| Formula | Symmetry | System | Theory | Remark | Result |
|---|---|---|---|---|---|
| monoclinic HfO2 | - | Ta-H pair (Ta_Hf–H_i), charge -1, spin 1/2, about C1 symmetry, nucleus: Hf with 7 O at 2.06 to 2.23 Å, 3.95 Å from the atom with the most spin | PBEsol on HSE06 geometries | hardly checked against measurements for such a metal; the isotropic part lacks core polarization | isotropic ¹⁷⁷Hf hyperfine coupling a 8.90 MHz; axial ¹⁷⁷Hf hyperfine coupling b (A∥ = a + 2b) 0.45 MHz |
| ZrO2 in the polar orthorhombic (Pca2₁) phase with anion-site N (3.12%) and compensating vacancies on 1.56% of the O sites | - | epitaxially matched to polar-phase (111) at -2% in-plane biaxial strain, oriented to minimize its own energy, Zr32O61N2 cell | LDA | not checked against measurements | shortest edge of the pseudocubic cell 4.998 Å; middle edge of the pseudocubic cell 5.020 Å; longest edge of the pseudocubic cell 5.164 Å |
| beta-Si3N4 | - | C-Hf pair (CSi–HfSi), charge -3, spin 1/2, about C1 symmetry, nucleus: Si with 4 N at 1.70 to 1.74 Å, 2.6 Å from the atom with the most spin | r2SCAN on HSE06 geometries | - | net spin on the atom (in its Voronoi cell) 0.021 electrons |
| NiGe | Pnma | MnP-type structure, axes b < a < c, in shear on (010) along [100], other stresses relaxed | PBEsol | - | true shear stress (at 1.4% shear strain) 1.67 GPa; true shear stress (at 3.5% shear strain) 4.12 GPa; true shear stress (at 7% shear strain) 7.92 GPa; true shear stress (at 10.5% shear strain) 11.1 GPa; true shear stress (at 14% shear strain) 13.2 GPa; true shear stress (at 15.8% shear strain) 13.7 GPa |
| reactant complex (RC) of the protolysis Ti(OH)I3(g) + H2O(g) → Ti(OH)2I2(g) + HI(g) | - | singlet state | ωB97X-D3(BJ) | - | Ti-I distance (bond that the reaction breaks) 2.60 Å; Ti-I Mayer bond order (bond that the reaction breaks) 1.04; H-O distance (bond that the reaction breaks) 0.97 Å; H-O Mayer bond order (bond that the reaction breaks) 0.94; Ti-O distance (bond that the reaction forms) 2.25 Å; Ti-O Mayer bond order (bond that the reaction forms) 0.39 |
| bimolecular gas-phase insertion step SiHCl + SiH3N(CH3)2 → CH3N(CH3)SiH2SiH2Cl | - | - | ωB97X-D3(BJ) | - | Si-H distance (reacting bond in the first reactant) 1.49 Å; Si-H Mayer bond order (reacting bond in the first reactant) 0.95; Hirshfeld charge on the Si in the first reactant 0.34 e |
| polar Pca2_1 Hf0.5Zr0.5O2(001) slab between the (111) faces of two palladium electrodes shorted together | - | film thickness 8 cation planes, chemically ordered alloy, face-centered cubic palladium strained in-plane to match the film, atomically sharp interfaces, single-domain state, P measured from cubic fluorite | TASK on r2SCAN+rVV10 geometries | not checked against measurements; the electrode is strained by up to 5.4% | out-of-plane electric field in the film (negative if it opposes the polarization) 4.0 MV/cm |
| Hf0.5Zr0.5O2 in the tetragonal P42/nmc structure with Sc replacing 3.12% of the cations and F replacing 1.56% of the anions | - | 0 GPa, Zr16Hf15ScO63F quasirandom supercell, single configuration | PBEsol | not checked against measurements | mean optical permittivity 5.34 |